Q: What does hybrid DFT (HSE06) give for a defect pair of vanadium at the silicon position and a silicon-site vacancy in 4H-silicon carbide (global-minimum configuration found for each charge state) (remark: the spin is unsure; not checked against measurements)?
A: The change in formation energy at a hydrostatic volume change of -1.5% (charge -1, Fermi level at the valence band top) is 90 meV, the change in formation energy at a hydrostatic volume change of +1.5% (charge -1, Fermi level at the valence band top) is -102 meV, the change in formation energy at -2% biaxial strain in the (001) plane (charge -1, Fermi level at the valence band top) is 53 meV, the change in formation energy at +2% biaxial strain in the (001) plane (charge -1, Fermi level at the valence band top) is -416 meV, the change in formation energy at -1% strain under uniaxial stress along [100] in the most favourable orientation (charge -1, Fermi level at the valence band top) is -48 meV and the change in formation energy at +1% strain under uniaxial stress along [100] in the most favourable orientation (charge -1, Fermi level at the valence band top) is -124 meV.

Q: What does DFT (r2SCAN) give for an O atom (bonded to 1 In and 3 Zn; 3.64 Å from the defect) at an O vacancy (charge 0; the missing O was bonded to 4 Zn; nearest metals Zn at 1.4 Å, Zn at 1.6 Å, Zn at 1.7 Å, Zn at 2.3 Å and Zn at 3.1 Å) in amorphous In-Zn oxide (In:Zn = 1:2) (remark: such values missed their lab check; a learned potential made the glass)?
A: The quadrupole coupling C_Q of ¹⁷O is -1.67 MHz and the field-gradient asymmetry η is 0.32.

Task: estimate the DFT (r2SCAN) result for transgranular (lattice) diffusion of Cl in fcc Cu (remark: this method missed its lab check).
Answer: migration barrier of the pair of substitutional Cl and a vacancy on Cu sites 1.16 eV

Q: What does PBEsol on HSE06 geometries give for a nearest-neighbor Fe_Ga–Sc_Ga pair in GaN (gallium nitride) (charge 0, spin 5/2, about C1 symmetry, nucleus: Ga with 4 N at 1.94 to 1.95 Å, 3.21 Å from the atom with the most spin) (remark: the sign means little, as η is near 1)?
A: The quadrupole coupling eQVzz/h of ⁶⁹Ga is -1.95 MHz.